DFT (r2SCAN) gives a (001) slab of barium lutetium oxide (Ba3Lu2O6) (I4/mmm) a VBM depth below vacuum (semi-local functional) of 4.31 eV and a semilocal EA of 1.55 eV.